{"compound": "Tl6SCl4", "space_group": "#128", "method": "DD-r2SCANH with spin-orbit coupling", "smallest vertical gap relative to the band gap Eg, both from DD-r2SCANH [eV]": 0.00}
{"compound": "MnCrOF5", "space_group": "#1", "method": "r2SCAN+rVV10", "ρ [g/cc]": 4.04, "cohesive energy Ec [eV/atom]": 4.54}
{"compound": "CuMn2O4", "space_group": "Imma", "method": "r2SCAN+U", "maximum magnetic moment on an individual atom [Bohr magnetons]": 3.97, "saturation magnetization [T]": 1.09, "lowest energy among non-FM spin configurations, referenced to FM [meV per magnetic atom]": 25}
{"compound": "Li5Nd4LuSe2S8", "space_group": "P1", "method": "r2SCAN", "remark": "4f levels left out", "computed bandgap energy [eV]": 2.73}